Calculated properties

Co on Co(0001) by thermal ALD, Co(EtCp)2 pulse then CH<sub>3</sub>CH<sub>2</sub>OH pulse, doses: 10 Pa for 2 s then 100 Pa for 10 s, with 5 s purges / a mean-field microkinetic model on r²SCAN+rVV10//rev-vdW-DF2 (worse than guessing on published processes) (remark: this model missed its lab check; the model has no sink for the precursor's carbon, so any that stays limits growth; saturation is unsure, as dense layers rebuild the surface; no growth of Co, with solid C favoured; that may be false, as this functional puts deposition too far uphill) / net Co growth per cycle (100 °C): 0.00 atoms/nm² / net Co growth per cycle (200 °C): 0.00 atoms/nm² / net Co growth per cycle (300 °C): 0.00 atoms/nm² / net Co growth per cycle (400 °C): 0.00 atoms/nm²
thermal-mode ALD of CoSi<sub>2</sub>, step 1 Co<sub>2</sub>(CO)<sub>8</sub>, step 2 SiH<sub>3</sub>Cl, on the CoSi<sub>2</sub>(110) growth surface with both Co and Si in the terminating layer, doses: 10 Pa for 2 s then 100 Pa for 10 s, with 5 s purges / a mean-field microkinetic model on rev-vdW-DF2 (worse than guessing on published processes) (remark: this model missed its lab check; growth from the precursor alone may be false; the model has no sink for the precursor's carbon, so any that stays limits growth; some by-products' volatility is assumed; saturation is unsure, as dense layers rebuild the surface; no growth of CoSi2, with solid C favoured; that may be false, as this functional puts deposition too far uphill) / net Co growth per cycle (100 °C): 0.00 atoms/nm² / net Si growth per cycle (100 °C): 0.00 atoms/nm²